Computed values

GdNiAs (P63/mmc), lattice fixed to that of LaNiAs / DFT-r2SCAN / theoretical E_gap: 0.00 eV
Sc3Al2N5 (C2/m) / GW (G0W0 from r2SCAN) / theoretical E_gap: 1.75 eV
Sr2H4SeS3 (Cm) / HSE06+D3(BJ) / theoretical E_gap: 4.16 eV
1T-HfS2 (P-3m1), +3% shear strain between [1-100] and [11-20] / r2SCAN+rVV10 / theoretical E_gap: 1.27 eV [experimental value: unstrained HfS2 (P-3m1): band gap = 1.96 eV (indirect)]
CuGaZn (P4/nmm) / DFT (LDA) / theoretical E_gap: 0.00 eV
HfSeS (P-3m1), 2 + 2 superlattice / DFT (LDA) / theoretical E_gap: 0.56 eV
KAlBiH (P3m1) / DFT-HSE06 / theoretical E_gap: 1.28 eV
Ag2Au4In (Cm) / DFT-PBEsol / theoretical E_gap: 0.00 eV
InGaSTe (Pm), under biaxial strain of +2% in the (001) plane / DFT-HSE06 / theoretical E_gap: 1.56 eV
MnFe2Ga3 (Cmmm) / DFT (LDA) / theoretical E_gap: 0.00 eV
MgAg3 (P63/mmc) / DFT-HSE06 / theoretical E_gap: 0.00 eV
Pb4CdSTe4 (R-3m), under biaxial strain of +0.8% in the (0001) plane / DFT-r2SCAN / theoretical E_gap: 0.80 eV